DFT results

Within hybrid DFT (HSE06), sulfur-site boron (BS) in cubic ZnS (remark: the host's gap may be too narrow) is found to have a trap level E_t − E_v (0/-1) of 1.75 eV, a trap depth E_c − E_t (0/-1) of 1.63 eV, a trap level E_t − E_v (-1/-2) of 2.64 eV and a trap depth E_c − E_t (-1/-2) of 0.74 eV.
An Al atom (in CH3AlClO3; bonded to C and Cl, and to 3 O of the surface) of the adsorbed product of the step O-AlMeCl* + O3 → O-AlCl(CH2-OOOH)* (earlier: AlMe2Cl monomer binds at O-H and loses Me as CH4) on hydroxylated α-Al2O3(0001), with 15.3 bridging OH per nm² (coverage 0.73 per nm²) was studied in r2SCAN+rVV10 (remark: the product may have lower forms), where its length of the Al–C bond equals 2.05 Å, its length of the Al–Cl bond equals 2.46 Å, its d_min(Al_ads–O_surf) equals 1.73 Å, its length of the longest bond from aluminum to surface oxygen equals 1.99 Å and its perpendicular height above the outermost heavy atom of the adsorbate-free substrate equals 1.0 Å.